At the r2SCAN+SOC level, the (001) surface of Ta3Nb8 [C2/m] (12.4 Å film) (remark: doubtful: it includes the strain energy of another functional's geometry) shows a surface energy σ of 2.67 J m-2. At the PBEsol level, the (112̄0) facet of rhombohedral LaCsSTe [R3m, rhombohedral] (11.2 Å film) shows a surface energy σ of 0.47 J m-2. According to HSE06, the (112̄0) facet of hexagonal Sn₃Rh₂ [P6₃/mmc, hexagonal] (8.3 Å film) (remark: doubtful: it includes the strain energy of another functional's geometry) has a surface energy σ of 1.19 J m-2. According to PBEsol, the (001) facet of monoclinic Bi₂FeF₈ [C2/m, monoclinic] (8.8 Å film) has a surface energy σ of 0.32 J m-2. At the HSE06 level, the (001) facet of tetragonal TaHfSi [I4/mmm, tetragonal] (21.7 Å film) (remark: doubtful: it includes the strain energy of another functional's geometry) shows a surface energy σ of 2.14 J m-2. According to r2SCAN, the (100) surface of Ca4BiTe2Br [I4/mmm] (12.5 Å film) has a surface energy σ of 0.36 J m-2. At the PBEsol level, the (001) facet of orthorhombic AlTaB [Cmcm, orthorhombic] (6.2 Å film) shows a surface energy σ of 2.70 J m-2. At the PBEsol level, the (112̄0) facet of rhombohedral GaAg₂AuLa₄ [R3̄m, rhombohedral] (7.9 Å film) shows a surface energy σ of 0.89 J m-2.